Calculations on the neutral Sb vacancy in B2AsSb (R3m, #160) (supercell of 28 atoms) with r2SCAN yield a total magnetization of the cell of 1 Bohr magnetons and a highest spin moment of any atom of 0.364 Bohr magnetons.

With r2SCAN+D3(BJ)-ATM, we obtain for In2AlN3 (Cm) a bulk modulus B_0 of 163 GPa.

With PBE, we obtain for a (110)-cut slab of Rh (approximately 13 Å thick, with Ni on the outermost Rh sites) a net magnetization of 0.0 μB per atom.

Calculations on Al6Sb5As (P31m, #157) with PBEsol (remark: doubtful) yield a total (electronic + ionic) dielectric constant of 13.

Calculations on a P substitutional on Ge (site 1 of 3) in ordered Ge0.75Si0.25 (P-6m2, #187) (1 out of 24) with PBEsol yield a calculated E_LUMO − E_HOMO of 0.000 eV.

Experimentally, SiO2 (amorphous, fused silica) has a mean surface energy of 0.3 J/m² (approximate, solid-vapour). Calculations on a (110)-oriented surface of SiO2 (I-4, #82) (film 6.3 angstroms in thickness) with rigid-ion Morse (force field) (remark: doubtful) yield a surface energy of 1.8 J m-2.

In the lab, the (110) surface of GaAs (F-43m) shows an electron affinity of 4.07 eV (single crystal, (110) face, photoelectric threshold minus gap). With HSE06@PBE, we obtain for the (110) surface of zinc-blende GaAs (F-43m) (14.1 Å film) a CBM depth below vacuum of 3.9 eV.

With PBEsol, we obtain for the (101) surface of Zr2Fe (I4/mcm) (8.3 Å film) a DOS within ~0.2 eV of E_F of 1.269 states/eV per atom.